| Crystal | System | Theory | Remark | s-channel spin population in the atom's projector augmented-wave sphere [electrons] |
|---|---|---|---|---|
| a-InGaZnO4 obtained at a quenching rate of 3 K ps⁻¹ | H atom (neighbours Zn at 1.70 Å (which has 4 O), Zn at 1.83 Å (5 O); nearest O at 2.48 and 2.57 Å) at interstitial H (charge 0; as H on metal; nearest metals Zn at 1.7 Å, Zn at 1.8 Å, Ga at 2.9 Å, Zn at 3.4 Å and Zn at 3.5 Å) | DFT (r2SCAN) | a learned potential made the glass; this form is never the stable one in HSE06 | 0.174 |